Crystal	Space group	Method	Result
monoclinic Nb2MoO8	Cm, No. 8	DFT (PBEsol)	conduction-band effective mass 1.06 m_0
orthorhombic ordered Ga0.25Al0.75P0.75Sb0.25	Pmm2, No. 25	PET-OMAD-S (machine-learned potential)	θ_D from the mean sound velocity 382.9 K